Calculated properties

Calculations on conduction electrons in hexagonal Y3CuSiS7 (P63) with HSE06 + spin-orbit coupling yield a 300 K Seebeck coefficient when doped to 1e+21 carriers per cubic centimeter of -19 μV K⁻¹.
Calculations on conduction electrons in hexagonal PrZn3P3 (P63/mmc) with HSE06 hybrid DFT yield a 300 K Seebeck coefficient when doped to 1e+18 carriers per cubic centimeter of -508 μV K⁻¹, a 300 K Seebeck coefficient when doped to 1e+19 carriers per cubic centimeter of -312 μV K⁻¹, a 300 K Seebeck coefficient when doped to 1e+20 carriers per cubic centimeter of -140 μV K⁻¹ and a 300 K Seebeck coefficient when doped to 1e+21 carriers per cubic centimeter of -40 μV K⁻¹.
Calculations on valence-band holes in monoclinic Lu2Ti2O7 (C2/m) with HSE06 + spin-orbit coupling yield a 300 K Seebeck coefficient when doped to 1e+18 carriers per cubic centimeter of 653 μV K⁻¹, a 300 K Seebeck coefficient when doped to 1e+19 carriers per cubic centimeter of 455 μV K⁻¹, a 300 K Seebeck coefficient when doped to 1e+20 carriers per cubic centimeter of 267 μV K⁻¹ and a 300 K Seebeck coefficient when doped to 1e+21 carriers per cubic centimeter of 118 μV K⁻¹.
With HSE06 + spin-orbit coupling, we obtain for holes in GeAs4Se7 (P-3m1) a 300 K Seebeck coefficient when doped to 1e+21 carriers per cubic centimeter of 41 μV K⁻¹.
Calculations on holes in Cu2S (P43212) with r2SCAN + spin-orbit coupling (remark: The undoped crystal's own electrons and holes change the coefficient by 10 μV/K or more up to 10¹⁹ per cm³ at 900 K, and the second set's often at heavier doping and lower temperature too. Those values, of which some even have their sign reversed, hang on the gap, and on giving electrons and holes the same relaxation time. r2SCAN usually makes a gap too narrow. HSE06 gives these bands a gap of 1.73 eV) yield a 300 K Seebeck coefficient when doped to 1e+20 carriers per cubic centimeter of 294 μV K⁻¹ and a 300 K Seebeck coefficient when doped to 1e+21 carriers per cubic centimeter of 137 μV K⁻¹.
With HSE06 + spin-orbit coupling, we obtain for valence-band holes in β-HgS a 300 K Seebeck coefficient when doped to 1e+18 carriers per cubic centimeter of 546 μV K⁻¹, a 300 K Seebeck coefficient when doped to 1e+19 carriers per cubic centimeter of 350 μV K⁻¹, a 300 K Seebeck coefficient when doped to 1e+20 carriers per cubic centimeter of 169 μV K⁻¹ and a 300 K Seebeck coefficient when doped to 1e+21 carriers per cubic centimeter of 50 μV K⁻¹.
With HSE06 + spin-orbit coupling, we obtain for valence-band holes in TlInS2-III a 300 K Seebeck coefficient when doped to 1e+21 carriers per cubic centimeter of 22 μV K⁻¹.
With HSE06 + spin-orbit coupling, we obtain for valence-band holes in orthorhombic BaTeF6 (Fdd2) (remark: The holes are so heavy that they may hop rather than move in bands, which the calculation assumes) a 300 K Seebeck coefficient when doped to 1e+18 carriers per cubic centimeter of 752 μV K⁻¹, a 300 K Seebeck coefficient when doped to 1e+19 carriers per cubic centimeter of 554 μV K⁻¹, a 300 K Seebeck coefficient when doped to 1e+20 carriers per cubic centimeter of 355 μV K⁻¹ and a 300 K Seebeck coefficient when doped to 1e+21 carriers per cubic centimeter of 157 μV K⁻¹.
Calculations on conduction electrons in orthorhombic BiB3O6 with HSE06 + spin-orbit coupling yield a 300 K Seebeck coefficient when doped to 1e+18 carriers per cubic centimeter of -603 μV K⁻¹, a 300 K Seebeck coefficient when doped to 1e+19 carriers per cubic centimeter of -405 μV K⁻¹, a 300 K Seebeck coefficient when doped to 1e+20 carriers per cubic centimeter of -208 μV K⁻¹ and a 300 K Seebeck coefficient when doped to 1e+21 carriers per cubic centimeter of -52 μV K⁻¹.
With HSE06 + spin-orbit coupling, we obtain for conduction electrons in monoclinic C8H7CuO2S (Pc) a 300 K Seebeck coefficient when doped to 1e+18 carriers per cubic centimeter of -509 μV K⁻¹, a 300 K Seebeck coefficient when doped to 1e+19 carriers per cubic centimeter of -311 μV K⁻¹, a 300 K Seebeck coefficient when doped to 1e+20 carriers per cubic centimeter of -126 μV K⁻¹ and a 300 K Seebeck coefficient when doped to 1e+21 carriers per cubic centimeter of -49 μV K⁻¹.
With r2SCAN + spin-orbit coupling, we obtain for conduction electrons in monoclinic Ag4P2S7 (C2/c) a 300 K Seebeck coefficient when doped to 1e+21 carriers per cubic centimeter of -36 μV K⁻¹.
With HSE06 + spin-orbit coupling, we obtain for valence-band holes in trigonal ordered MgTe0.8Se0.2 (P3m1) a 300 K Seebeck coefficient when doped to 1e+18 carriers per cubic centimeter of 379 μV K⁻¹, a 300 K Seebeck coefficient when doped to 1e+19 carriers per cubic centimeter of 184 μV K⁻¹, a 300 K Seebeck coefficient when doped to 1e+20 carriers per cubic centimeter of 73 μV K⁻¹ and a 300 K Seebeck coefficient when doped to 1e+21 carriers per cubic centimeter of 42 μV K⁻¹.
Calculations on conduction electrons in rhombohedral Cu3VTeS3 (R3m) with HSE06 + spin-orbit coupling yield a 300 K Seebeck coefficient when doped to 1e+18 carriers per cubic centimeter of -699 μV K⁻¹, a 300 K Seebeck coefficient when doped to 1e+19 carriers per cubic centimeter of -501 μV K⁻¹, a 300 K Seebeck coefficient when doped to 1e+20 carriers per cubic centimeter of -307 μV K⁻¹ and a 300 K Seebeck coefficient when doped to 1e+21 carriers per cubic centimeter of -135 μV K⁻¹.
Calculations on electrons in α-AgSbS2 (C2/c) with HSE06 + spin-orbit coupling yield a 300 K Seebeck coefficient when doped to 1e+21 carriers per cubic centimeter of -21 μV K⁻¹.
With r2SCAN + spin-orbit coupling, we obtain for conduction electrons in orthorhombic TaNiTe5 (Cmcm) (remark: The undoped crystal's own electrons and holes change the coefficient by 10 μV/K or more up to 10²⁰ per cm³ at 300 K, up to 10²⁰ at 600 K and up to 10²¹ at 900 K, and the second set's often at heavier doping and lower temperature too. Those values hang on the overlap, and on giving electrons and holes the same relaxation time. r2SCAN can close a real gap. HSE06 gives these bands no gap) a 300 K Seebeck coefficient when doped to 1e+18 carriers per cubic centimeter of -2 μV K⁻¹, a 300 K Seebeck coefficient when doped to 1e+19 carriers per cubic centimeter of -2 μV K⁻¹, a 300 K Seebeck coefficient when doped to 1e+20 carriers per cubic centimeter of -2 μV K⁻¹ and a 300 K Seebeck coefficient when doped to 1e+21 carriers per cubic centimeter of 0 μV K⁻¹.
With HSE06 + spin-orbit coupling, we obtain for valence-band holes in alpha-Na2MgPb a 300 K Seebeck coefficient when doped to 1e+18 carriers per cubic centimeter of 4 μV K⁻¹ and a 300 K Seebeck coefficient when doped to 1e+21 carriers per cubic centimeter of 18 μV K⁻¹.
With HSE06 + spin-orbit coupling, we obtain for valence-band holes in trigonal CaBi2O6 (P-31m) (remark: The holes are so heavy that they may hop rather than move in bands, which the calculation assumes) a 300 K Seebeck coefficient when doped to 1e+18 carriers per cubic centimeter of 783 μV K⁻¹, a 300 K Seebeck coefficient when doped to 1e+19 carriers per cubic centimeter of 585 μV K⁻¹, a 300 K Seebeck coefficient when doped to 1e+20 carriers per cubic centimeter of 388 μV K⁻¹ and a 300 K Seebeck coefficient when doped to 1e+21 carriers per cubic centimeter of 203 μV K⁻¹.
With HSE06 + spin-orbit coupling, we obtain for valence-band holes in monoclinic CaCuScTe3 (P21/m) a 300 K Seebeck coefficient when doped to 1e+21 carriers per cubic centimeter of 19 μV K⁻¹.
With HSE06 + spin-orbit coupling, we obtain for conduction electrons in trigonal LaScTeO6 (P-31c) a 300 K Seebeck coefficient when doped to 1e+18 carriers per cubic centimeter of -479 μV K⁻¹, a 300 K Seebeck coefficient when doped to 1e+19 carriers per cubic centimeter of -286 μV K⁻¹, a 300 K Seebeck coefficient when doped to 1e+20 carriers per cubic centimeter of -142 μV K⁻¹ and a 300 K Seebeck coefficient when doped to 1e+21 carriers per cubic centimeter of -80 μV K⁻¹.
With HSE06 + spin-orbit coupling, we obtain for holes in LuAl3C3 (P63/mmc) a 300 K Seebeck coefficient when doped to 1e+21 carriers per cubic centimeter of 34 μV K⁻¹.
With r2SCAN + spin-orbit coupling, we obtain for conduction electrons in monoclinic Bi3SeS3 (P21/m) (remark: The undoped crystal's own electrons and holes change the coefficient by 10 μV/K or more up to 10²¹ per cm³ at 300 K, up to 10²¹ at 600 K and up to 10²¹ at 900 K, and the second set's often at heavier doping and lower temperature too. Those values, of which some even have their sign reversed, hang on the overlap, and on giving electrons and holes the same relaxation time. r2SCAN can close a real gap. HSE06 gives these bands no gap) a 300 K Seebeck coefficient when doped to 1e+18 carriers per cubic centimeter of -2 μV K⁻¹ and a 300 K Seebeck coefficient when doped to 1e+21 carriers per cubic centimeter of 2 μV K⁻¹.
With HSE06 + spin-orbit coupling, we obtain for holes in Rb2TiF6 (P63mc) (remark: The holes are so heavy that they may hop rather than move in bands, which the calculation assumes) a 300 K Seebeck coefficient when doped to 1e+18 carriers per cubic centimeter of 860 μV K⁻¹, a 300 K Seebeck coefficient when doped to 1e+19 carriers per cubic centimeter of 662 μV K⁻¹, a 300 K Seebeck coefficient when doped to 1e+20 carriers per cubic centimeter of 464 μV K⁻¹ and a 300 K Seebeck coefficient when doped to 1e+21 carriers per cubic centimeter of 267 μV K⁻¹.
With HSE06 + spin-orbit coupling, we obtain for electrons in half-Heusler TiPtGe (F-43m) a 300 K Seebeck coefficient when doped to 1e+18 carriers per cubic centimeter of -672 μV K⁻¹, a 300 K Seebeck coefficient when doped to 1e+19 carriers per cubic centimeter of -474 μV K⁻¹, a 300 K Seebeck coefficient when doped to 1e+20 carriers per cubic centimeter of -282 μV K⁻¹ and a 300 K Seebeck coefficient when doped to 1e+21 carriers per cubic centimeter of -119 μV K⁻¹.
Calculations on conduction electrons in trigonal BaAl2Ti2O8 (P-3) with HSE06 + spin-orbit coupling (remark: The electrons are so heavy that they may hop rather than move in bands, which the calculation assumes) yield a 300 K Seebeck coefficient when doped to 1e+18 carriers per cubic centimeter of -801 μV K⁻¹, a 300 K Seebeck coefficient when doped to 1e+19 carriers per cubic centimeter of -603 μV K⁻¹, a 300 K Seebeck coefficient when doped to 1e+20 carriers per cubic centimeter of -405 μV K⁻¹ and a 300 K Seebeck coefficient when doped to 1e+21 carriers per cubic centimeter of -212 μV K⁻¹.